Compound & Symmetry & Case & Theory & Remark & Result \\
\hline
fluorite ZrO$_{2}$ & - & at 6 GPa & rigid-ion Morse (force field) & - & lowest optical-branch frequency at the BZ center (negative for an imaginary mode) 461.0 cm⁻¹ \\
ordered PtGe$_{0.5}$Si$_{0.5}$ & #99 & - & PET-OMat-S (machine-learned potential) & - & VRH shear modulus G 45.31 GPa; aggregate Young's modulus Y (VRH) 123.9 GPa; polycrystalline Poisson's ratio ν (Hill average) 0.367; longitudinal sound velocity v$_{l}$ (polycrystalline) 4.082 km s⁻¹; v$_{t}$ (polycrystal) 1.872 km s⁻¹; elastic Debye temperature θ$_{D}$ 250.5 K \\
BiMn6CoO12 & P1 & - & DFT-r2SCAN & - & magnetic moment 1.3 Bohr magnetons per atom \\
BVO$_{4}$ & #82 & at 2 GPa & DFT-r2SCAN & doubtful & reciprocal of the direction-averaged inverse hole effective mass 3.111 m_0 \\